Computed values

Task: estimate the RPBE//rev-vdW-DF2 result for Al(CH3)3 adsorbed on Al-terminated θ-CuAl2(001) precovered with 21.9 Cu per nm² (1.46 nm² cell) (remark: the same calculation in rev-vdW-DF2 missed its lab check on clean surfaces; the surface itself rearranges; the layer rearranges into a lower form than its reference; an adsorbed state may be short-lived; the layer has a lower arrangement that the search missed; the layer is metastable).
Answer: adsorption energy E_ads (negative = bound) -0.42 eV and adsorption energy difference from the bare surface (positive if weaker) -0.21 eV

Q: What does PBEsol on HSE06 geometries give for a complex of Cu replacing Zn and N replacing O in wurtzite zinc oxide (P63mc, #186) (charge 0, spin 1, about C1 symmetry, nucleus: O with 4 Zn at 1.98 to 1.99 Å, 3.75 Å from the atom with the most spin)?
A: The ¹⁷O Fermi contact term is -2.43 MHz, the ¹⁷O anisotropic hfi parameter (A∥ − a)/2 is -2.44 MHz, the ¹⁷O CQ is -0.34 MHz and the net spin within the atom's Voronoi cell is 0.027 electrons.